Computed values

bare β-Ga2O3(010), surface Ga atom (bonded to 3 O, and to N of the adsorbate; 0.3 Å below the adsorbate-free surface's top heavy atom) beside reacted SiH(NMe2)3 (split into C4H12N2Si (on Ga and O), H (on Ga) and C2H6N (on Ga)), coverage 0.73 per nm² by r²SCAN on r²SCAN+rVV10 geometries (remark: the surface is metastable, as it has a lower form; other products may be lower) -> Bader charge on Ga in the ground state 1.81 e, final-state Bader charge of Ga, including the core-hole charge 2.17 e